formula; case; functional; remark; result
monoclinic (P21/c) Hf0.5Zr0.5O2 with Al on 6.25% of the cation sites, Ti on 3.12% of the cation sites and compensating vacancies on 1.56% of the O sites; stress-free, one quasi-random Zr15Hf14Al2TiO63 cell; r2SCAN+rVV10; -; "effective number of nearest neighbors of Ti 5.0; average length of bonds to Ti 1.950 Å; effective number of nearest neighbors of O 3.3; average length of bonds to O 2.103 Å"
RP-phase Sr5Ti4O13; (001) film clamped to the lattice of LaNiO3, space group Ccce; r2SCAN+rVV10; not checked against measurements; "effective number of neighbours coordinating titanium 5.9; max. Ti displacement from ideal site 0.05 Å; max. O displacement from ideal site 0.25 Å"